SevenNet-l3i5 (machine-learned potential) gives Hg₂Zn₃Se₄Te in R3m a lowest ω_opt(Γ) (< 0 if imaginary) of 20.03 1/cm.

rVV10 predicts that SiSTe in P2/m has a lowest ω_opt(Γ) (< 0 if imaginary) of 85.29 1/cm.

MACE-MPA-0 (machine-learned potential) gives GeZrO3 in R3m a lowest ω_opt(Γ) (< 0 if imaginary) of 161.3 1/cm.

PET-OMat-S+D3(BJ) (machine-learned potential) gives C4H8N10O8 in P-1 (at 3 GPa) a lowest ω_opt(Γ) (< 0 if imaginary) of 80.23 1/cm.

GGA-PBEsol gives RbUF₆ in R3̄ a lowest ω_opt(Γ) (< 0 if imaginary) of 58.89 1/cm.

PET-OMat-S (machine-learned potential) predicts that FeMnNi3 in Cmcm has a lowest ω_opt(Γ) (< 0 if imaginary) of 109.3 1/cm.

PET-OMat-S (machine-learned potential) gives SrMg₂Ni in Cmcm a lowest ω_opt(Γ) (< 0 if imaginary) of 52.64 1/cm.

rev-vdW-DF2 predicts that Nb₂Rh in Fmmm has a lowest ω_opt(Γ) (< 0 if imaginary) of 98.44 1/cm.